{"compound": "Mg14NbZn", "space_group": "Amm2", "method": "DFT-r2SCAN", "states at the Fermi level [per eV per atom]": 0.39}
{"compound": "Ca4ZrTi3Si4O20", "space_group": "P-1", "method": "DFT-r2SCAN", "electron density of states mass [m_e]": 4.8, "effective density of conduction states at 300 K [per cm³]": 2.7e+20, "distance to the next conduction band [eV]": 0.06, "hole mass [m_e]": 4.2, "hole density of states mass [m_e]": 5.9, "effective density of valence states at 300 K [per cm³]": 3.6e+20}
{"compound": "Ni(IO3)2·4H2O", "space_group": "#14", "method": "r²SCAN+rVV10", "site moments (Ni) [μB]": 1.68}
{"compound": "Sr7CaMnFe7O24", "space_group": "R3m", "method": "r²SCAN+U", "field gradient Vzz (Ca) [×10²¹ V/m²]": -0.10, "field gradient's asymmetry (Ca)": 0.00, "quadrupole coupling size (Ca) [MHz]": 0.103, "highest NQR line (Ca) [MHz]": 0.022, "field gradient Vzz (Mn) [×10²¹ V/m²]": -0.10, "field gradient's asymmetry (Mn)": 0.00}